{"compound": "Cr2InS3Sc6", "space_group": "C2/m", "method": "r²SCAN", "remark": "not the ground state", "cell volume per atom [Å3/atom]": 20}
{"compound": "AlTe", "space_group": "R-3m", "system": "biaxially strained by -1.5% in the (0001) plane", "method": "r2SCAN+rVV10", "cell volume per atom [Å3/atom]": 31}